Q: What does PBEsol give for ordered Ta₀.₂₅Nb₀.₇₅O₂ [C2/m, #12] (at 10 GPa)?
A: The maximum distance from O to its first-shell neighbors is 2.049 Å and the relative change in volume ΔV/V0 is -4.167 %.

Q: What does PBEsol give for ordered W₀.₇₅Mo₀.₂₅O₃ [Pmm2, #25] (+1.5% biaxial strain in the (100) plane)?
A: The maximum distance from O to its first-shell neighbors is 1.906 Å and the out-of-plane strain normal to (100) is -1.217 %.

Task: estimate the PBE result for Ta₂O₅ [Pmmn, #59] (+2% biaxial strain in the (100) plane).
Answer: maximum distance from O to its first-shell neighbors 2.276 Å and out-of-plane strain normal to (100) -1.481 %

Q: What does PBE give for triclinic CaGe₂O₅ (-1.5% uniaxial strain along [010])?
A: The maximum distance from O to its first-shell neighbors is 1.988 Å and the ⟨ε⊥⟩ is 0.745 %.

Q: What does PBEsol give for ordered Mg₀.₆Zn₀.₄O [C2/m, #12] (-3% uniaxial strain along [001])?
A: The maximum distance from O to its first-shell neighbors is 2.125 Å and the ⟨ε⊥⟩ is 0.722 %.

Task: estimate the r2SCAN result for LuAlO₃ [Imma, #74].
Answer: maximum distance from O to its first-shell neighbors 1.920 Å

Q: What does PBE give for ordered YTa₀.₅Nb₀.₅O₄ [P2, #3] (at 4 GPa)?
A: The maximum distance from O to its first-shell neighbors is 1.979 Å and the relative change in volume ΔV/V0 is -2.657 %.

Task: estimate the LDA result for Pb₃HfNb₂O₉ [Cmmm, #65] (+1% biaxial strain in the (100) plane).
Answer: maximum distance from O to its first-shell neighbors 2.048 Å and out-of-plane strain normal to (100) -1.205 %

Q: What does PBEsol give for SrRuO₃ [Cmcm, #63] (at 20 GPa)?
A: The maximum distance from O to its first-shell neighbors is 1.991 Å and the relative change in volume ΔV/V0 is -9.244 %.

Q: What does r2SCAN give for TiSiO4 [P2] (-3.6% uniaxial strain along [010])?
A: The maximum distance from O to its first-shell neighbors is 1.816 Å and the ⟨ε⊥⟩ is 0.088 %.

Q: What does PBE give for ordered Mg₀.₂₅Zn₀.₇₅O [Amm2, #38] (+0.75% uniaxial strain along [001])?
A: The maximum distance from O to its first-shell neighbors is 2.050 Å and the ⟨ε⊥⟩ is -0.210 %.

Q: What does PBEsol give for Si2N2O [Cmc21] (at 5 GPa)?
A: The maximum distance from O to its first-shell neighbors is 1.628 Å and the relative change in volume ΔV/V0 is -4.347 %.

Task: estimate the PBE result for TiRuO4 [P21/c] (+2% biaxial strain in the (010) plane).
Answer: maximum distance from O to its first-shell neighbors 2.101 Å and out-of-plane strain normal to (010) -1.809 %

Q: What does rev-vdW-DF2 give for SnMgO₂ [Imma, #74] (+3% biaxial strain in the (001) plane)?
A: The maximum distance from O to its first-shell neighbors is 2.262 Å and the out-of-plane strain normal to (001) is -3.674 %.

Q: What does r2SCAN give for I2O5 [P21/c] (+1.5% biaxial strain in the (010) plane)?
A: The maximum distance from O to its first-shell neighbors is 1.971 Å and the out-of-plane strain normal to (010) is -0.999 %.

Task: estimate the PBE result for ordered AlTa₀.₅Nb₀.₅O₄ [Cm, #8] (-1% biaxial strain in the (010) plane).
Answer: maximum distance from O to its first-shell neighbors 2.174 Å and out-of-plane strain normal to (010) 0.656 %

Q: What does PBEsol give for ordered ScGa₀.₅Al₀.₅O₃ [Cm, #8] (+1.2% biaxial strain in the (100) plane)?
A: The maximum distance from O to its first-shell neighbors is 2.181 Å and the out-of-plane strain normal to (100) is -1.079 %.

Q: What does r2SCAN give for ordered Mg₀.₂Zn₀.₈O [C2/m, #12] (+1.5% uniaxial strain along [001])?
A: The maximum distance from O to its first-shell neighbors is 2.150 Å and the ⟨ε⊥⟩ is -0.383 %.

Task: estimate the PBEsol result for gamma-WO₃ (+2% biaxial strain in the (001) plane).
Answer: maximum distance from O to its first-shell neighbors 2.100 Å and out-of-plane strain normal to (001) -2.421 %

Task: estimate the r2SCAN result for Mg₅Zn₂O₇ [C2/m, #12] (+3% uniaxial strain along [010]).
Answer: maximum distance from O to its first-shell neighbors 2.174 Å and ⟨ε⊥⟩ -0.776 %

Q: What does PBE give for TiVO4 [Pmc21]?
A: The maximum distance from O to its first-shell neighbors is 1.967 Å.

Task: estimate the PBEsol result for Ba2ZrTiO6 [Amm2].
Answer: maximum distance from O to its first-shell neighbors 2.114 Å

Task: estimate the r2SCAN result for IrWO₅ [Amm2, #38].
Answer: maximum distance from O to its first-shell neighbors 2.074 Å

Q: What does PBE give for brookite (TiO₂) (-3% uniaxial strain along [010])?
A: The maximum distance from O to its first-shell neighbors is 2.081 Å and the ⟨ε⊥⟩ is 1.067 %.